Compound  System  Method  Remark  log₁₀(r(TiN(100))/r(SiO₂)), T = 150 °C  log₁₀(r(TiN(100))/r(SiO₂)), T = 250 °C  log₁₀(r(TiN(100))/r(SiO₂)), T = 350 °C
clean TiN(100) vs. a-SiO₂ with 4.1 OH/nm²  initial uptake of tricarbonyl(trimethylenemethane)ruthenium after the inhibitor butylphosphonic acid (100 Pa; a layer with a one-molecule gap in each cell wherever it stays), precursor at 10 Pa  transition-state theory on rev-vdW-DF2//r2SCAN+rVV10 (no better than guessing on published processes)  this method missed its lab check on sticking probabilities; first steps on ideal surfaces, not a film's selectivity; one patch of a glass that a learned potential made; the reference surface relaxed to a lower form; the slab has a lower form; this approach missed its lab check on selectivity; uptake on SiO2 may be too high; uptake on TiN(100) may be too low  -32.3  -26.3  -22.2